DFT results

(110)-oriented W₃MoCr₂ surface in P4/mmm, tetragonal, slab thickness = 8.6 Å by HSE12+SOC -> WF 4.98 eV
(001)-oriented RhSbS surface in P2₁3, cubic, slab thickness = 9.0 Å by DFT (PBEsol) -> surface energy 1.14 J m⁻²
(0001)-oriented Pd₂SnSe₃ surface in P3̄m1, trigonal, slab thickness = 10.0 Å by OFR2 (remark: doubtful: it includes the strain energy of another functional's geometry) -> surface energy 0.37 J m⁻²
Al₂PAs in R3, rhombohedral, C_P center (site 1 of 2), 1-in-8 replacement by DFT (r2SCAN) -> unit cell dimension a 9.571 Å, lattice parameter c 11.70 Å, average distance from the dopant site to its 4 nearest neighbors 2.011 Å, ΔV_atom/V_atom -3.227 %
Sc2ZnAl3 in P63/mmc, (10-10) surface, 9.2 Å film by HISS -> calculated E_g 0.00 eV
SrVNiAs2 in I-4m2, neutral H interstitial, 25-atom cell by optPBE-vdW -> N(E) within ~0.4 eV of E_F 0.536 states/eV per atom, DOS spin polarization near E_F 35.42 %, cell spin magnetic moment 5.526 μ_B, largest on-site spin moment 1.236 μ_B
TaWS₃Se in Cm, monoclinic, 2D slab, layer count 3 by DFT-LDA -> calculated E_g 0.00 eV
YScNb₃C₄ in Cm, monoclinic by DFT (r2SCAN) -> N(E) within ~0.4 eV of E_F 0.322 states/eV per atom, energy relative to the composition-weighted average of Sc₂Nb₃C₄ and Y₂Nb₃C₄ in their C2/m forms 11.26 meV/atom